formula, symmetry, system, experiment, theory, result
ZnGa2O4, I41/amd, "Sb substituting for Zn, 1 in 4", -, DFT (PBEsol), unit-cell edge length a 6.007 angstrom; lattice constant c 8.527 angstrom; mean dopant–neighbour distance over the 4 closest atoms 2.153 angstrom; volume change per atom 5.663 %
cubic ThFe₂, "Fd3̄m, No. 227", -, -, DFT (r2SCAN), unit-cell edge length a 7.479 angstrom
B2 ScRu, -, -, "a = 3.203 Å (CsCl type), density 7.4 g/cm³ (B2)", DFT (PBEsol), unit-cell edge length a 3.167 angstrom; ρ 7.635 g/cm³; nearest-neighbor distance averaged over all atoms 2.743 angstrom; avg. distance from Ru to its 8 NNs 2.743 angstrom
orthorhombic HfMoC, "Pnma, No. 62", -, -, DFT (PBE), unit-cell edge length a 11.01 angstrom; b-axis length 3.155 angstrom; lattice constant c 4.950 angstrom
tetragonal Pt₆ZnSn, "P4/mmm, No. 123", "substitutional aluminum impurity at the zinc site, 1-in-4 replacement", -, DFT (PBE), unit-cell edge length a 5.648 angstrom; lattice constant c 3.992 angstrom; mean dopant–neighbour distance over the 12 closest atoms 2.787 angstrom; volume change per atom -0.108 %
tetragonal Cu₂GaAlS₄, "I4̄, No. 82", "substitutional mercury impurity at the aluminum site, 1-in-4 replacement", -, DFT (PBE), unit-cell edge length a 5.370 angstrom; lattice constant c 10.76 angstrom; mean dopant–neighbour distance over the 4 closest atoms 2.529 angstrom; volume change per atom 2.150 %
rhombohedral ScIn₂AlO₆, "R3, No. 146", "substitutional zinc impurity at the aluminum site, 1-in-4 replacement", -, DFT (PBE), unit-cell edge length a 5.352 angstrom; lattice constant c 14.27 angstrom; mean dopant–neighbour distance over the 6 closest atoms 2.100 angstrom; volume change per atom 1.662 %
WMoO6, P4/nmm, "F substituting for O (next to 1 W), 1 in 24", -, DFT (PBEsol), unit-cell edge length a 5.314 angstrom; lattice constant c 7.847 angstrom; mean dopant–nearest-neighbour distance 1.968 angstrom; volume change per atom -0.661 %
C49 ZrSi₂, -, "substitutional gallium impurity at the silicon site (next to 4 Si and 4 Zr), +1.2% biaxial strain in the (001) plane, 1/20 doping", -, DFT (PBE), unit-cell edge length a 3.750 angstrom; b-axis length 14.98 angstrom; lattice constant c 3.659 angstrom; mean dopant–neighbour distance over the 8 closest atoms 2.764 angstrom; volume change per atom 0.164 %
tetragonal RuFe₂Ni, "P4/mmm, No. 123", -, -, DFT (PBEsol), unit-cell edge length a 2.979 angstrom; lattice constant c 5.206 angstrom; ρ 9.757 g/cm³; nearest-neighbor distance averaged over all atoms 2.445 angstrom; avg. distance from Ru to its 10 NNs 2.543 angstrom
monoclinic Pt₂Pd₂GeSi₃, "Pm, No. 6", "substitutional bismuth impurity at the silicon site (site 3 of 3), -1.6% biaxial strain in the (001) plane (indexed on the ordered cell), 8.33% Bi doping", -, DFT (PBEsol), unit-cell edge length a 5.511 angstrom; b-axis length 3.520 angstrom; lattice constant c 6.320 angstrom; mean dopant–neighbour distance over the 8 closest atoms 2.830 angstrom; volume change per atom 3.248 %
Cd8Se5Te3, Cm, -, -, DFT (PBEsol), unit-cell edge length a 29.80 angstrom; b-axis length 4.411 angstrom; lattice constant c 7.635 angstrom